According to detailed balance with unit sticking on rev-vdW-DF2, TaI3/ε-TaN(10-11) (N-terminated surface) (remark: this method missed its lab check on binding energies; some starts fell apart, so it may be short-lived) has a common logarithm of the desorption rate coefficient k_des in s⁻¹ at 200 °C of -52.1, a common logarithm of the desorption rate coefficient k_des in s⁻¹ at 300 °C of -39.7 and a common logarithm of the desorption rate coefficient k_des in s⁻¹ at 400 °C of -31.0. At the CCSD(T)//ωB97X-D3(BJ) level, the reaction SnBr3I(g) → SnBr3(g) + I(g) (remark: not checked against measurements) shows a bond strength (BDE, 0 K) of 2.35 eV. According to HSE06 on r2SCAN+rVV10 geometries, vacancy-compensated, anion-doped Pca2₁ Hf0.5Zr0.5O2 with N on 3.12% of anion sites and 1.56% of O sites empty (zero stress, one Hf16Zr16O61N2 SQS supercell, coherent switching path through the t-phase) (remark: not checked against measurements) has a polarization switching barrier of 49.3 meV per formula unit. At the transition-state theory on rev-vdW-DF2//r2SCAN+rVV10 level, the reaction Ru(dmbd)(CO)3 → Ru(dmbd)(CO)2* + CO* (Ru(dmbd)(CO)3 = tricarbonyl(2,3-dimethylbutadiene)ruthenium) at a full inhibitor layer of butanal (bound by butanal → C4H7O* + ½ H2; 5.6 per nm²), less one molecule per cell, on pristine (100) surface of TiN (1.78 nm² surface unit cell, gas-phase pressure of 10 Pa) (remark: not checked against measurements; a higher saddle may lie on the way; a spectator ligand has slipped on or left its metal; a structure isn't fully relaxed; from a constrained structure, not a true saddle; its electronic state is in doubt; the product can fall back, so it assumes a further step that takes 1 s; with estimated vibrations) shows a log10 of the net rate per site in s⁻¹ at 150 °C, ignoring competing reactions of -34.6, a log10 of the net rate per site in s⁻¹ at 250 °C, ignoring competing reactions of -31.2 and a log10 of the net rate per site in s⁻¹ at 350 °C, ignoring competing reactions of -28.8. At the ωB97X-D3(BJ) level, gaseous BBrI (name: bromoiodoboron) shows a Hirshfeld charge on B of 0.01 e, a Hirshfeld charge on Br of -0.01 e, a Hirshfeld charge on I of 0.01 e, a Hirshfeld spin density on B of 0.70, a Hirshfeld spin density on Br of 0.14 and a Hirshfeld spin density on I of 0.16. According to r2SCAN+rVV10, one Li atom on free-standing monolayer 1H-WSe2 with one W vacancy (remark: not checked against measurements; a trap on the path costs more to leave; from below, a trap on the path costs more to leave; leaving the opening costs more) has a penetration barrier from above, relative to the landing site of 0.02 eV and a penetration barrier from below, relative to the landing site of 0.02 eV. At the scalar-relativistic r2SCAN level, an isolated Cr⁰–Zn⁰ atom pair (pair potential normalized to the Coulomb repulsion of the bare nuclei, lowest electronic state obtained) (remark: not checked against measurements) shows a screening function φ(0.6 Å) of 0.0362, a screening function φ(0.7 Å) of 0.0242, a screening function φ(0.8 Å) of 0.0169, a screening function φ(0.9 Å) of 0.0120, a screening function φ(1 Å) of 0.00852 and a screening function φ(1.1 Å) of 0.00605. According to PBEsol, the open step along [1-100] on the (0001) surface of Co (space group P63/mmc) (unreconstructed, one layer high, from the vicinal (11-28) surface with terraces 4.9 Å wide, mean of two alternating steps, mean over the Co atoms with 11 neighbours within 2.92 Å) has an outward displacement from the bulk position normal to the vicinal surface of 0.06 Å, an average relative bond-length change Δd/d_bulk of -0.2 %, an occupied d-band center relative to the Fermi level of -2.22 eV and a magnetic moment on the atom of 1.63 μB. At the r2SCAN+rVV10//rev-vdW-DF2 level, CH3C(O)2CHC(CH3)O adsorbed on the Rh (111) facet (remark: the same calculation in rev-vdW-DF2 missed its lab check; the slab's lower magnetic state isn't used) shows a formation energy E_f with respect to gaseous CH4, H2O and H2 of 5.57 eV. At the r2SCAN+rVV10 level, a surface Si atom (bonded to 3 Si, and to C of the adsorbate; 0.2 Å below the adsorbate-free surface's top heavy atom) beside reacted SiMe3(OMe) (split into C3H9OSi (on Si) and CH3 (on Si)) on clean (100) surface of silicon with p(2×2) ordering of buckled dimers (adsorption density 0.85 nm⁻²) (remark: other products may be lower) shows a minimum Si–Si bond length of 2.36 Å, a longest Si–Si bond length of 2.41 Å and a length of the Si-C bond to the adsorbed species of 1.88 Å. According to B2GP-PLYP-D3(BJ)//ωB97X-D3(BJ), Cl⁻ production by DEA to gas-phase SiCl3(OH) with SiCl2(OH) as the neutral fragment (remark: not checked against measurements) has a reaction threshold energy from thermochemistry at 0 K of 1.21 eV. According to r²SCAN, the F_O defect in a-In-Zn-O (In/Zn = 2/1) (O position with first-shell In at 2.05, 2.11, 2.13 Å in the undefected host, E_F at the CB minimum, (1/2)F2 and (1/2)O2 as energy references) (remark: a learned potential made the glass; not checked against measurements; one site in one model; in a larger cell the conduction band may take its electrons) has a formation energy at charge -1 of -0.07 eV. At the r2SCAN+rVV10 level, the 180° domain wall parallel to (21-30) in Al0.750Y0.250N (wurtzite, P6_3mc) (array of kinks spaced 2.5 cells apart on an IDB*, wall moves as the kinks move, one random distribution of the atoms over 216 sites) shows a single-domain lattice constant a of 3.274 Å and a single-domain lattice constant c of 5.160 Å. At the r2SCAN with semicore states level, an O atom (bonded to 2 Ga and 2 Zn at 1.96 to 2.09 Å) in amorphous InGaZnO4 (defect-free, quenched sample 6) (remark: such values missed their lab check; a learned potential made the glass) shows a C_Q(¹⁷O) of 4.00 MHz. At the scalar-relativistic r2SCAN level, an isolated Si⁰–Cr⁰ atom pair (lowest electronic state found, positive when Cr carries the partial positive charge) shows an electric dipole moment μ(r = 0.45 Å) of 5.36 D, an electric dipole moment μ(r = 0.5 Å) of 4.26 D, an electric dipole moment μ(r = 0.6 Å) of 2.32 D, an electric dipole moment μ(r = 0.7 Å) of 1.52 D, an electric dipole moment μ(r = 0.8 Å) of 1.44 D and an electric dipole moment μ(r = 0.9 Å) of 2.14 D. According to r2SCAN+rVV10, the reaction [CH3O3S]* + HfCp(NMe2)3 → NMe2* + [CH3O3S]Hf(C5H5)(NMe2)2 (HfCp(NMe2)3 = (cyclopentadienyl)tris(dimethylamido)hafnium) at a full inhibitor layer of methanesulfonic acid (bound by MeSO3H + NH2* → CH3SO3* + NH3; 3.4 per nm²), less one molecule per cell, on amorphous Si3N4 with 4.3 NH2 and 4.3 NH per 100 Å² of surface (1.16 nm² of surface per supercell) (remark: not checked against measurements; its edge-sharing tetrahedra may be unusually reactive; one patch of a glass that a learned potential made; the slab has a lower form) has a reaction energy to the adsorbed products, relative to the separated reactants of -1.08 eV and a reaction energy including product desorption, relative to the separated reactants of -0.44 eV. According to r2SCAN-D4//ωB97X-D3(BJ), the product complex of the gas-phase protolysis Cu(iPr-amd) + HCOOH → Cu(HCOO) + HiPr-amd (singlet; HiPr-amd: N,N'-diisopropylacetamidine, iPr-amd: N,N'-diisopropylacetamidinate) (remark: not checked against measurements) has a ΔH_298 with respect to the isolated reactants of -257.7 kJ mol⁻¹. At the r2SCAN+rVV10 level, antipolar orthorhombic (Pbca) Hf0.5Zr0.5O2 doped with 6.25 cat.% Sc, charge-compensated by oxygen vacancies on 1.56% of the O sites (epitaxially strained to the (001) plane of the polar phase at +3% biaxial strain, in its own lowest-energy orientation, single Hf15Zr15Sc2O63 SQS) (remark: not checked against measurements) shows an energy relative to the polar orthorhombic Pca2_1 film of -29.3 meV per formula unit. At the HSE06 on r2SCAN+rVV10 geometries level, a parallel bilayer of CdI2-type PbCl2 on InSe in AbbA BcA stacking (sites lettered from the bottom, anions in capitals, strained to a common lattice) (remark: not checked against measurements) shows a VBM relative to the vacuum level above (at 0.19 of the way from Γ to K) of -6.282 eV, a fraction of the VBM state localized on layer 1 from the bottom of 96 %, a fraction of the VBM state localized on layer 2 from the bottom of 4 %, a conduction band minimum at Γ relative to the top vacuum level of -4.189 eV, a contribution of layer 1 from the bottom to the conduction band minimum of 92 % and a contribution of layer 2 from the bottom to the conduction band minimum of 8 %. According to ωB97M-V//PBE0-D3(BJ), the gas-phase reaction InEt2(hmds) + NH3 → InEt(NH2)(hmds) + C2H6 (hmds: bis(trimethylsilyl)amido) (remark: not checked against measurements; the barrier from the reactants' complex may be much higher) has a ΔH^‡ at 298 K for one step, referenced to isolated reactants of 83.6 kJ mol⁻¹, an apparent Gibbs free energy barrier of the single step at 298 K and 1 bar, relative to infinitely separated reactants of 133 kJ mol⁻¹, an apparent Gibbs free energy barrier of the single step at 500 K and 1 bar, relative to infinitely separated reactants of 165 kJ mol⁻¹ and an apparent Gibbs free energy barrier of the single step at 700 K and 1 bar, relative to infinitely separated reactants of 197 kJ mol⁻¹. At the r2SCAN + spin-orbit coupling + Boltzmann transport level, D022 NbPd3 (space group I4/mmm) (remark: the same calculation in r2SCAN missed its lab check) shows a ρ_ph along the a axis at 295 K of 11.2 micro-ohm cm, an electron-phonon resistivity at 295 K along [001] of 19.9 micro-ohm cm and a ρ_ph,avg at 295 K (average over directions) of 13.1 micro-ohm cm. According to ωB97M-V//r2SCAN+rVV10, atomic N adsorbed on hydroxylated wurtzite ZnO(10-10), with 3.0 terminal OH, 3.0 bridging OH and 3.0 H2O per nm² (0.75/nm² coverage) (remark: not checked against measurements; at best metastable, as a reacted form is lower in r2SCAN+rVV10; a bond of the surface opens) has an energy of adsorption, negative when adsorption is favorable of -0.81 eV and an adsorption energy per half N2 molecule consumed, free N2 as reference of 4.20 eV. At the r2SCAN-D4/SMD//B3LYP-D4 level, the aqueous cleavage of the Si-Br bond of SiH2(SiH3)-Br (a cluster model of silicon after a halogen's etch) by water (helped by HF) (3 further explicit waters, etchant at 1 mol/L, associative path) (remark: this method missed its lab check; rough, as its top isn't a saddle) shows an overall free-energy barrier ΔG‡ (25 °C, largest climb from the reactants or any earlier minimum, even an off-pathway one) of 43.0 kJ mol⁻¹ and a log10(k_Eyring/s⁻¹) per bond at 25 °C with 1 mol/L etchant of 5.3. At the LAK on r2SCAN geometries level, an O atom (bonded to 1 In, 1 Ga and 1 Zn; 3.04 Å from the defect) at an O vacancy holding one H (charge +1; as H on metal; the missing O was bonded to 1 Ga and 2 Zn; nearest metals Ga at 1.9 Å, Zn at 2.0 Å, Zn at 2.8 Å, Zn at 3.0 Å and Zn at 3.3 Å) in amorphous In-Ga-Zn oxide (In:Ga:Zn = 2:1:1) (remark: such values missed their lab check; a learned potential made the glass; the sign means little, as η is near 1) shows a C_Q(¹⁷O) of 3.39 MHz. According to transition-state theory on rev-vdW-DF2//r2SCAN+rVV10, the reaction O-SiMe3* + H → O-SiMe2* + CH4 (ligand's removal by a hydrogen atom; following O-H* + SiMe3(NMe2) → O-SiMe3* + HNMe2; the grafted Si is bonded to one O of the surface) on α-cristobalite SiO2(101) with 4.9 single silanols per nm² (1.63 nm² cell) (remark: not checked against measurements; a lower path may exist) has a common logarithm of the barrier-crossing frequency per free site, in s⁻¹, from the gas at 1 Torr and 100 °C of -5.7, a common logarithm of the barrier-crossing frequency per free site, in s⁻¹, from the gas at 1 Torr and 200 °C of -3.5, a common logarithm of the barrier-crossing frequency per free site, in s⁻¹, from the gas at 1 Torr and 300 °C of -2.1 and a common logarithm of the barrier-crossing frequency per free site, in s⁻¹, from the gas at 1 Torr and 400 °C of -1.1. According to B2GP-PLYP-D3(BJ)//ωB97X-D3(BJ), the reaction BClBr(g) → BBr(g) + Cl(g) (remark: not checked against measurements) has a bond strength (BDE, 0 K) of 3.62 eV. At the rev-vdW-DF2//r2SCAN+rVV10 level, HfCl4 adsorbed on a full inhibitor layer of aniline (bound by aniline + OH* → C6H6N* + H2O; 4.2 per nm²), less one molecule per cell, on amorphous HfO2 with 6.7 OH/nm² (1.19 nm² of surface per supercell) (remark: not checked against measurements; it binds more strongly between the inhibitors; one patch of a glass that a learned potential made) shows an adsorption energy for molecular (undissociated) adsorption, negative if favourable of -0.57 eV. At the optB88-vdW on rev-vdW-DF2 geometries level, an ordered monolayer of the carboxylic acid C3H6O2 (R-COOH → RCOO* + ½ H2, R = ethyl) on bare Mo(110) (remark: this kind of calculation missed its lab check; at one density or more, a carboxylate has bent over, and binds through its carbon too) shows a SAM packing density with the lowest energy per adsorbate (3.58 vs 4.09 vs 4.77) of 3.58 molecules/nm². At the scalar-relativistic LDA level, an isolated Ni⁰–In⁰ atom pair (lowest-lying state found, central collision (b = 0), energy in the centre-of-mass frame) (remark: not checked against measurements) shows a r_min at 1 eV of 1.760 Å, a r_min at 3 eV of 1.685 Å, a r_min at 10 eV of 1.533 Å, a r_min at 30 eV of 1.337 Å, a r_min at 100 eV of 1.088 Å and a r_min at 300 eV of 0.848 Å. According to DD-PBE0, O_i defect in amorphous Ga-Zn oxide, cation ratio Ga:Zn = 1:5 (at a site where it rests at charge 0 as a peroxide ion, with O bonded to Ga at 1.93 Å, Zn at 2.03 Å, Zn at 2.18 Å, and O bonded to Zn at 2.07 Å, Ga at 2.25 Å) (remark: a learned potential made the glass; not checked against measurements, and a related check on crystals missed; a single hole may be bound too weakly; one site in one model) has an effective two-electron correlation energy (U_eff) of -0.25 eV. At the HSE06 level, an oxygen-for-nitrogen substitution (O_{N}) in BN (space group F-43m) (spin-polarized, total moment 0 μB at charge state +1 and 1 μB at charge state 0) (remark: one charge is never the lowest (negative U); from an extrapolated curve; such values missed their lab check) shows an E_rel (q = 0, from the q = +1 geometry) of 0.89 eV and a Huang–Rhys factor on the q = 0 potential energy surface, starting from the q = +1 structure of 13. At the HISS level, a near-interface Si dangling bond with three C neighbours in SiO2 on the polar 4H-SiC surfaces (0.8 Å into the 4H-SiC from interface 1, the Si face, (0001), of 4H-SiC against SiO2, Fermi level at the VBM of 4H-SiC, against H2 molecules) (remark: one site in one model; not checked against measurements) shows an E_f from the H-passivated site, q = +1 of -0.55 eV, an E_f from the H-passivated site, q = 0 of 1.45 eV and an E_f from the H-passivated site, q = -1 of 4.99 eV.